[PET-OMAD-S (machine-learned potential)] HfZr2N3 (I4/mmm), (110) surface, 4.5 Å film: γ_surf = 1.5 J/m²
[LDA] Ti-W compound TiW2 (Fmmm), (001) surface, slab thickness = 13.3 Å (remark: doubtful: it includes the strain energy of another functional's geometry): γ_surf = 3.3 J/m²
[PBE] Nb-Mo compound NbMo2 (P-3m1), (10-10) surface, slab thickness = 10.5 Å (remark: doubtful: it includes the strain energy of another functional's geometry): γ_surf = 2.5 J/m²
[PET-OMat-S+D3(BJ) (machine-learned potential)] cadmium zinc sulfide Cd2ZnS3 (C2), (100) surface, slab thickness = 18.0 Å: γ_surf = 0.6 J/m²
[PBE] Nb2SC (Imm2), (010) surface, slab thickness = 4.8 Å: γ_surf = 2.3 J/m²
[SevenNet-0 (machine-learned potential)] orthorhombic palladium monogermanide, (001) surface, slab thickness = 12.4 Å: γ_surf = 0.8 J/m²
[vdW-DF-cx] hexagonal close-packed nickel, (10-10) surface, slab thickness = 4.2 Å (remark: doubtful: it includes the strain energy of another functional's geometry): γ_surf = 2.8 J/m² [experiment: Ni (Fm-3m): mean surface energy = 1.73 J/m²]
[PBE] Ni-Ag compound NiAg (Pm-3m), (110) surface, slab thickness = 4.2 Å (remark: doubtful: it includes the strain energy of another functional's geometry): γ_surf = 1.2 J/m²
[PET-MAD-S 1.6 (machine-learned potential)] gallium aluminum indium nitride Ga3AlIn2N6 (P31m), (10-10) surface, slab thickness = 14.8 Å: γ_surf = 1.6 J/m²
[LDA] GaAlNP (P3m1), (11-20) surface, slab thickness = 3.5 Å (remark: doubtful: it includes the strain energy of another functional's geometry): γ_surf = 0.6 J/m²
[PBE] rhombohedral GeSe (R3m), (11-20) surface, 15.7 Å film (remark: doubtful: it includes the strain energy of another functional's geometry): γ_surf = 0.3 J/m²
[MACE-MPA-0 (machine-learned potential)] Zr3C2N (P-31m), (10-10) surface, slab thickness = 9.7 Å: γ_surf = 2.6 J/m²
[PBE] karrooite (MgTi2O5) (Cmcm), (001) surface, 15.0 Å film (remark: doubtful: it includes the strain energy of another functional's geometry): γ_surf = 1.0 J/m²
[MACE-MPA-0+D3(BJ) (machine-learned potential)] silica (SiO2) (Pna2_1), (010) surface, slab thickness = 10.6 Å: γ_surf = 2.0 J/m² [experiment: SiO2 (phase not stated): mean surface energy = 0.2577 J/m² (powder, filler surface in air, sum of dispersion and polar components, gravimetric wetting measurement)]
[LDA] molybdenum phosphide (MoP) (P6_3/mmc), (10-10) surface, slab thickness = 8.3 Å: γ_surf = 1.9 J/m²
[PET-OMAD-S (machine-learned potential)] rock-salt LuS (Fm-3m), (110) surface, 9.4 Å film: γ_surf = 0.7 J/m²